PBEsol predicts that BeCaSi [P63/mmc] (compare: mixture) has a V_0 (PBEsol) of 18.43 A^3/atom and a PBEsol formation energy of -0.363 eV atom⁻¹.
r2SCAN predicts that half-Heusler MgPtSb [F-43m] has a bulk modulus of 105 GPa.
r2SCAN gives Mo2Ta3Zr6C9 [I4mm] (non-spin-polarized) an E_f of -0.79 eV atom⁻¹.
r2SCAN+U predicts that Ti3Fe3Mn2O12 [P1] has a volume of 10.6 A^3/atom.
PBE predicts that CuIr5Hf2 [P4/mmm] has an E_f of -0.68 eV atom⁻¹.
r2SCAN gives BaCdC2O6 [R-3] a net magnetic moment μ of 0.00 μB per atom.
r2SCAN+U predicts that ReMnSr2O6 [R-3] has a mass density of 6.66 g cm⁻³, a formation energy with respect to competing phases of -37 meV/atom and a DOS(E_F) of 0.26 per eV per atom.
PBE gives Zn2Sr2As3 [C2/m] a net magnetic moment μ of 0.00 μB per atom.
r2SCAN+U+rVV10 gives Fe2OCl4 [C2/m] a mass density of 3.13 g cm⁻³ and a formation energy with respect to competing phases of 67 meV/atom.
optB86b-vdW predicts that Au2PbS2 [C2/c] has a mass density of 9.11 g cm⁻³ and a formation energy with respect to competing phases of 25 meV/atom.
r2SCAN gives TiFeCoGe [F-43m] an E_f of -0.38 eV atom⁻¹.
r2SCAN predicts that AlNi4Si [P-6m2] has a mass density of 7.34 g cm⁻³, a formation energy with respect to competing phases of 53 meV/atom, an E_coh of 4.95 eV atom⁻¹ and a DOS(E_F) of 0.53 per eV per atom.